{"compound": "WVSiGe3", "space_group": "Cm", "method": "PBEsol", "lowest optical phonon at the zone centre (negative if imaginary) [cm⁻¹]": 152.5, "electron-phonon coupling constant λ": 0.199, "electrons' mean free path at 300 K [nm]": 10.17}
{"compound": "Mn-Co-Ru-Sn compound MnCoRuSn", "space_group": "Pmmm", "method": "PBEsol", "lowest optical phonon at the zone centre (negative if imaginary) [cm⁻¹]": 102.3}
{"compound": "scandium sesquitelluride", "space_group": "C2/c", "method": "r2SCAN", "lowest optical phonon at the zone centre (negative if imaginary) [cm⁻¹]": 46.12}
{"compound": "tungsten gallium carbide W2GaC", "space_group": "R3m", "system": "under biaxial strain of +2.4% in the (0001) plane, other dimensions fixed", "method": "HSE06", "lowest optical phonon at the zone centre (negative if imaginary) [cm⁻¹]": 98.80}
{"compound": "cesium cobalt oxide CsCoO2", "space_group": "P4/nmm", "method": "MACE-MPA-0+D3(BJ) (machine-learned potential)", "remark": "not the ground state", "lowest optical phonon at the zone centre (negative if imaginary) [cm⁻¹]": 51.91}
{"compound": "RuCuBi2O6", "space_group": "R3", "system": "at 4 GPa", "method": "r2SCAN", "remark": "not the ground state; doubtful", "lowest optical phonon at the zone centre (negative if imaginary) [cm⁻¹]": 92.96}
{"compound": "InVO4", "space_group": "Cmcm", "method": "r2SCAN", "lowest optical phonon at the zone centre (negative if imaginary) [cm⁻¹]": 107.7, "mean lattice thermal conductivity at 300 K [W/(m K)]": 11.82, "mean lattice thermal conductivity at 300 K with a single isotope of each element [W/(m K)]": 11.84}
{"compound": "strontium gallium nitride SrGaN", "space_group": "P4/nmm", "method": "r2SCAN", "lowest optical phonon at the zone centre (negative if imaginary) [cm⁻¹]": 56.00}
{"compound": "BaCaBeSb2", "space_group": "Cmc21", "method": "r2SCAN", "lowest optical phonon at the zone centre (negative if imaginary) [cm⁻¹]": 54.26}
{"compound": "scandium hafnium indium carbide Sc2HfInC", "space_group": "P4/mmm", "method": "HISS+SOC", "lowest optical phonon at the zone centre (negative if imaginary) [cm⁻¹]": 129.9}
{"compound": "Zn3Al", "space_group": "C2/m", "system": "-1% biaxial strain in the (010) plane", "method": "HISS", "lowest optical phonon at the zone centre (negative if imaginary) [cm⁻¹]": 80.93}
{"compound": "MgGe2O5", "space_group": "Cmcm", "method": "PBEsol", "lowest optical phonon at the zone centre (negative if imaginary) [cm⁻¹]": 113.7}
{"compound": "Ag2CdSiSSe3", "space_group": "Cm", "system": "+1% biaxial strain in the (001) plane", "method": "r2SCAN", "lowest optical phonon at the zone centre (negative if imaginary) [cm⁻¹]": 29.78}
{"compound": "Ga2B2P3Sb", "space_group": "R3m", "method": "r2SCAN", "lowest optical phonon at the zone centre (negative if imaginary) [cm⁻¹]": 72.30, "mean lattice thermal conductivity at 300 K [W/(m K)]": 32.28, "lattice thermal conductivity across the c axis at 300 K [W/(m K)]": 37.30, "mean lattice thermal conductivity at 300 K with a single isotope of each element [W/(m K)]": 33.79}
{"compound": "magnesium zinc selenide MgZn5Se6", "space_group": "P3m1", "method": "r2SCAN", "lowest optical phonon at the zone centre (negative if imaginary) [cm⁻¹]": 29.99, "mean electronic relative permittivity": 5.924, "long-wavelength refractive index (mean over directions)": 2.434, "birefringence (extraordinary less ordinary index)": -0.007}
{"compound": "lanthanum indium sulfide La3InS", "space_group": "Pm-3m", "method": "HSE06", "lowest optical phonon at the zone centre (negative if imaginary) [cm⁻¹]": 35.95}